According to HSE06, a Cu3In(100) slab [I4/mmm, tetragonal] (thickness t = 9.5 Å) (remark: doubtful: it includes the strain energy of another functional's geometry) has a surface energy of 1.16 J/m². At the r²SCAN+D3(BJ) level, Ta4BiS7 [Cm] (middle pair) shows a shortest distance between the two Bi atoms of 4.710 Å. At the PBEsol level, Pt substituting for Ir in IrAl3 [P42/mnm] (1 in 8) shows a density of states within about 0.4 eV of the Fermi level of 0.187 states/eV per atom. At the B3LYP level, S2Se2SnZr [P-3m1, trigonal] shows a calculated widest gap near the Fermi level of 1.208 eV and a calculated gap between filled and empty levels of 1.208 eV. According to r2SCAN, Cu2MgPd3 [P-3m1, trigonal] has a formation energy of -0.38 eV per atom. At the r2SCAN level, a sheet of BiSb2Te4 [R-3m] (1 layer) shows a work function of 4.28 eV. At the TM level, Sc on the Zn site (Sc_Zn) in chalcopyrite As2SnZn (site fraction 1/8) (remark: doubtful: it includes the strain energy of another functional's geometry) shows a substitution energy of -0.36 eV. According to LDA, BaZn3Ga [I4mm] has a density of states within about 0.4 eV of the Fermi level of 0.541 states/eV per atom. At the r²SCAN+SOC level, a La2PtSe(11-20) slab [R-3m, rhombohedral] (thickness t = 12.4 Å) (remark: doubtful: it includes the strain energy of another functional's geometry) shows a surface energy of 0.97 J/m². At the HISS level, a CMgN2(10-10) slab [R-3m, rhombohedral] (thickness t = 7.5 Å) (remark: doubtful: it includes the strain energy of another functional's geometry) shows a surface energy of 1.47 J/m². According to r2SCAN, a SbSc2(101) slab [P4/nmm, tetragonal] (thickness t = 11.0 Å) has a surface energy of 1.54 J/m². At the LDA level, a neutral vacant Fe site (Va_Fe) in huntite-type B4Fe3LaO12 (periodic cell with 40 atoms) (remark: not the ground state) shows a net spin moment of the cell of 22 μB and a largest spin moment on one atom of 4.076 μB. At the r2SCAN level, a GaNbO6Sr2(100) slab [I4/m, tetragonal] (thickness t = 8.3 Å) shows an ionization potential of 6.03 eV. Experimentally, In2O3 (cubic, Ia-3) has a band gap of 2.8 eV (direct). According to HSE06, In2O3 [R-3] has a calculated smallest direct gap of 2.787 eV. According to r2SCAN, Ni on the Fe site (Ni_Fe) in FePt2Ti [P4/mmm, tetragonal] (site fraction 1/8) (remark: doubtful) has a substitution energy of -0.05 eV. According to HSE12, a (10-10) film of Y3PtZn3Si2 (about 12 Å thick (on the ordered crystal's own axes), with Lu for the outermost Y) has a calculated band gap of 0.00 eV.